Simulation summary

Crystal  Symmetry  System  Theory  Remark  Result  experiment
Na2CdHfSe2Te2  Fmm2  -  MACE-MPA-0 (machine-learned potential)  -  E_f -0.85 eV/atom  -
BaCaCu2Zn2  P-3m1  -  MS-B86bl  -  theoretical bandgap 0.00 eV  -
Mg2ZnO3  C2/m  -  MACE-MPA-0 (machine-learned potential)  -  E_f -2.37 eV/atom  -
CaCd2GaAl  C2  -  PET-OMat-S (machine-learned potential)  -  highest Γ-point phonon frequency of the simulation cell 250.7 cm-1  -
Na2HfI6  R-3  -  rVV10  -  wavenumber of the lowest-lying optical phonon at the Brillouin zone centre (negative if imaginary) 29.23 cm-1  -
tellurantimony (Sb2Te3)  -  strained +2.4% in shear between [11-20] and [0001]  rVV10  -  strain energy 1.645 meV/atom; shear stress 0.636 GPa  -
CaPbF4  P4/mmm  -  r²SCAN  -  Voigt–Reuss–Hill shear modulus 32.87 GPa; Hill Young's modulus E_H 87.10 GPa; highest Γ-point phonon frequency of the simulation cell 371.6 cm-1; formation energy referenced to the Fm-3m phases of CaF2 and PbF2 19.63 meV/atom; Hill-averaged Poisson ratio 0.325; polycrystalline longitudinal elastic wave velocity v_l 4.664 km/s  -
Al5N4  R-3m  -  r2SCAN+D3(BJ)  -  D_calc 3.907 g cm⁻³; mean nearest-neighbor separation 2.020 angstrom; unit-cell edge length a 2.856 angstrom; c lattice constant 34.46 angstrom; average distance from the Al site to the atoms in its nearest-neighbour shell 2.022 angstrom  -
Ta4VCN4  P3m1  -  MACE-MPA-0 (machine-learned potential)  without LO-TO splitting  highest phonon wavenumber at q = 0 (without LO–TO splitting) 488 cm-1  -
La2YRh3C6  C2  -  r²SCAN  -  DOS near E_F (about ±0.4 eV) 0.179 states/eV per atom; highest Γ-point phonon frequency of the simulation cell 1447 cm-1; formation energy referenced to the Amm2 phases of YRhC2 and LaRhC2 15.56 meV/atom  -
CoO  Cmc21  -  GGA-PBEsol  -  DOS near E_F (about ±0.4 eV) 0.838 states/eV per atom; maximum local spin moment 1.880 μ_B  CoO (rock salt, Fm-3m): ordered moment 3.8 μB (for Co)
Tl2HSI  P4mm  -  GGA-PBEsol  without LO-TO splitting  highest phonon wavenumber at q = 0 (without LO–TO splitting) 2531 cm-1  -
YZnGa  P63mc  under 12 GPa pressure  r²SCAN  -  DOS near E_F (about ±0.2 eV) 0.122 states/eV per atom  -
rutile SnO2  -  -  r²SCAN  -  θ_D from the mean sound velocity 547.4 K  Debye temperature 563 K (rutile)
Bi6WO12  R-3  strained +4.5% in shear between [1-100] and [11-20]  r²SCAN  -  wavenumber of the lowest-lying optical phonon at the Brillouin zone centre (negative if imaginary) 61.47 cm-1; average high-frequency dielectric constant 6.027; static refractive index n(0) averaged over directions 2.455  -
Mg3ZnO4  Pm-3m  -1% equibiaxial strain in (001)  N12  -  theoretical bandgap 2.90 eV  -
Cs2HgClBr3  Immm  -  GGA-PBEsol  -  transverse sound velocity v_t of the polycrystalline aggregate 1.059 km/s; θ_D from the mean sound velocity 106.1 K  -
BiGeTe2  R-3m  -  MACE-MPA-0 (machine-learned potential)  without LO-TO splitting  highest phonon wavenumber at q = 0 (without LO–TO splitting) 122 cm-1  -
hcp Ir  P63/mmc  +3.6% biaxial strain in the (11-20) plane, other dimensions held  GFN1-xTB (tight binding)  -  strain energy 42.36 meV/atom; average in-plane stress (tensile positive) 10.06 GPa  -
TiZr2Ag  Cmmm  -  PET-MAD-S 1.6 (machine-learned potential)  -  highest Γ-point phonon frequency of the simulation cell 205.4 cm-1  -
MoGe  Cmcm  -  HSE12  -  DOS near E_F (about ±0.2 eV) 0.311 states/eV per atom; average electron speed at the Fermi level 4.597 10⁵ m/s  -
TaPt3Zn2  P4/mmm  -  PET-OMat-S (machine-learned potential)  -  Voigt–Reuss–Hill shear modulus 69.13 GPa; Hill Young's modulus E_H 184.0 GPa; elastic tensor component C11 295.9 GPa; elastic tensor component C12 105.6 GPa; elastic tensor component C13 153.5 GPa; elastic tensor component C33 218.7 GPa  -
Co3Si  Pm-3m  +1.5% biaxial strain in the (111) plane, other dimensions held  r²SCAN  doubtful: the run may have ended in a false, metastable or unconverged electronic or spin state  DOS near E_F (about ±0.2 eV) 1.004 states/eV per atom; average electron speed at the Fermi level 2.602 10⁵ m/s; spin polarisation of the electronic states near the Fermi level -41.46 %; maximum local spin moment 1.483 μ_B; strain energy 48.07 meV/atom; average in-plane stress (tensile positive) 6.892 GPa  -
Ca2LaNbO6  I4/m  -  GGA-PBEsol  -  effective mass of electrons 0.93 mₑ  -
HfNbSi2C4  P3m1  -2.25% biaxial strain in the (0001) plane  MACE-MPA-0 (machine-learned potential)  -  strain energy 11.71 meV/atom; average in-plane stress (tensile positive) -6.574 GPa  -
ScBi2SbS6  P1  -2.4% uniaxial strain along [001]  GGA-PBEsol  -  mean atomic volume 25.2 Å^3/atom  -
Li3Sb  Fm-3m  strained +1.2% in shear between [110] and [001]  GGA-PBEsol  -  strain energy 0.386 meV/atom; shear stress 0.604 GPa  -
ScZr2AgCu2Al3  Amm2  -  AM05  -  mean atomic volume 17.0 Å^3/atom  -
Ag3AuS2  R32  -  HSE  -  theoretical bandgap 2.05 eV  -
TaRu2  Cmmm  -  r²SCAN  -  wavenumber of the lowest-lying optical phonon at the Brillouin zone centre (negative if imaginary) 95.26 cm-1  -
Ba6S5Te  C2/m  strained +4.5% in shear between [001] and [010]  GLLB-SC  -  theoretical bandgap 3.96 eV  -
In4BP5  I-4m2  -  GGA-PBEsol  -  θ_D from the mean sound velocity 320.8 K  -